C14H11ClN2OS (space group P-1, #2) was studied in r2SCAN + spin-orbit coupling, where its r2SCAN gap with the coupling equals 2.49 eV.

Within r2SCAN + spin-orbit coupling, Cs3NaAg2H6 (space group P-3m1, #164) is found to have a r2SCAN gap with the coupling of 2.17 eV.

Within r2SCAN + spin-orbit coupling, C5H5Cs (space group Pnma) is found to have a r2SCAN gap with the coupling of 4.36 eV.

Li3TaSeS3 (space group R3m, #160) was studied in r2SCAN + spin-orbit coupling, where its r2SCAN gap with the coupling equals 3.28 eV.

Mg5(BO3)3F (space group Pnma, #62) was studied in r2SCAN + spin-orbit coupling, where its r2SCAN gap with the coupling equals 6.17 eV.

Within r2SCAN + spin-orbit coupling, BiBr2Cl (space group C2/m) is found to have a r2SCAN gap with the coupling of 2.25 eV.

Within r2SCAN + spin-orbit coupling, C17H20AlNS (space group P-1, #2) is found to have a r2SCAN gap with the coupling of 2.84 eV.

CsBePaS4 (space group P21/m, #11) was studied in r2SCAN + spin-orbit coupling, where its r2SCAN gap with the coupling equals 1.13 eV.

CsTlTiF6 (space group P312, #149) was studied in r2SCAN + spin-orbit coupling, where its r2SCAN gap with the coupling equals 4.23 eV.

Within r2SCAN + spin-orbit coupling, AgAlTeS (space group Cc, #9) is found to have a r2SCAN gap with the coupling of 1.93 eV.

MgTiPd2Sb2 (space group I-42d) was studied in r2SCAN + spin-orbit coupling, where its r2SCAN gap with the coupling equals 0.48 eV.

LaTaO4 (space group Cmc21, #36) was studied in r2SCAN + spin-orbit coupling, where its r2SCAN gap with the coupling equals 3.81 eV.